Computed values

Compound  Case  Functional  Remark  Core-level K 2p binding-energy shift (relative to interstitial K at charge +1) [eV]
low quartz (SiO2)  Al_{Si}-K_{i}, charge 0, atom: K with 8 O at 2.38 to 3.01 Å, 1 Al at 2.94 Å and 1 Si at 2.97 Å, part of the defect  HSE06 ΔSCF on r²SCAN geometries  such values missed their lab check, which had only other elements  -1.07